Calculated properties

Q: What does PBE0-D3(BJ) give for gaseous Ta(NEt)(NH2)3?
A: The shortest Ta-N distance, centre to ligand is 1.762 angstrom, the longest Ta-N bond length, centre to ligand is 1.991 angstrom, the IAO atomic charge at the Ta centre is 1.47 e and the q(Ta) of the central atom from Bader analysis is 2.61 e.

Task: estimate the ωB97X-D3(BJ) result for gaseous Ta(NH2)5⁺ (doublet, cation of: pentaamidotantalum).
Answer: shortest centre–ligand Ta–N bond distance 1.954 angstrom, longest Ta–N distance from the central atom to a ligand 2.323 angstrom, smallest N–Ta–N bond angle 80 degrees and largest angle subtended at Ta by two N atoms 178 degrees

Task: estimate the PBE0-D3(BJ) result for gaseous Ta(N(CH3)2)5.
Answer: shortest Ta-N distance from centre to ligand 1.980 angstrom, longest Ta-N bond length from the central atom to a ligand 2.039 angstrom, IAO atomic charge at the Ta centre 1.53 e and q(Ta) from Bader analysis, central atom 2.69 e

Q: What does r2SCAN give for tantalum nitride [P-6m2] (WC-type crystal, [0001] compressive loading, cell otherwise free to relax) (remark: past the first instability in r2SCAN)?
A: The min. Ta-N distance at max. stress (neighbors defined at zero strain) is 2.14 angstrom and the largest separation of initially neighbouring tantalum and nitrogen atoms at the highest stress reached is 2.14 angstrom.

Task: estimate the ωB97X-D3(BJ) result for gaseous Ta(NtBu)(NH2)3⁺ (doublet, cation of: triamido(tert-butylimido)tantalum).
Answer: shortest centre–ligand Ta–N bond distance 1.888 angstrom, longest Ta–N distance from the central atom to a ligand 1.956 angstrom, smallest N–Ta–N bond angle 106 degrees and largest angle subtended at Ta by two N atoms 112 degrees